Calculated properties

| Formula | System | Functional | A_iso(⁹Be) [MHz] | Axial component b of the beryllium-9 hyperfine tensor (A∥ = A_iso + 2b) [MHz] | e²qQ/h (⁹Be) [MHz] | Voronoi atomic spin population ρ [electrons] |
|---|---|---|---|---|---|---|
| beta-Ga₂O₃ | Ga-site Al paired with Ga-site Be, charge +1, spin 1, on the Ga site with 4 O at a mean 1.84 Å and the Ga site with 6 O at a mean 2.00 Å, about C1 symmetry, nucleus: Be with 4 O at 1.59 to 1.80 Å, part of the defect, 1.8 Å from the atom with the most spin | PBEsol on HSE06 geometries | 2.45 | 0.41 | -0.77 | -0.012 |